## ordered K₀.₅Na₀.₅AuTe in Ibam, no. 72
DFT-r2SCAN results
remark: without LO-TO splitting
highest-frequency Γ mode without LO–TO splitting: 203 1/cm

## AcAs₂Ni₂ in I4/mmm, no. 139
DFT-r2SCAN results
magnetic moment per atom: 0.00 μ_B/atom

## CuAu-type copper indium sulfide
DFT-r2SCAN results
magnetic moment per atom: 0.00 μ_B/atom

## AsClHg₃S₄ in P6₃mc, no. 186, temperature: 300, bands: hse06, carriers: electrons, doping: 19
perturbation theory (r2SCAN) results
optical dielectric constant (AMSET input): 6.9

## Ag₂AlTi₂ in I4/mmm, no. 139
DFT-PBEsol results
formation energy per atom: -0.12 eV atom⁻¹

## Al₂Au₂Ca in P4/nmm, no. 129, element: Ca
PET-MAD, harmonic (on a structure that the potential relaxed and DFT didn't) results
wavenumber of the lowest-lying q = 0 optical phonon computed with an ML potential (negative for an unstable mode): 47 1/cm
MLIP highest zone-center phonon frequency without the non-analytical correction: 325 1/cm
minimum phonon frequency over cell-doubling q-points with a machine-learned interatomic potential (negative values denote imaginary frequencies): 30 1/cm
frequency of the most unstable phonon mode with a machine-learned interatomic potential (negative, or 0 if all modes are stable): 0 1/cm
highest phonon frequency from a machine-learned interatomic potential: 327 1/cm
mean phonon frequency ⟨ω⟩ (MLIP): 166 1/cm

## Ni₄P₄V₅ in I4/m, no. 87
a learned potential, at 300 K with vibrations, on a structure that the potential relaxed and DFT didn't results
volume at room temperature from a machine-learned potential including vibrational effects: 11.85 A^3/atom

## Cd₂ISb in P4̄m2, no. 115
r2SCAN+rVV10 results
magnetic moment per atom: 0.00 μ_B/atom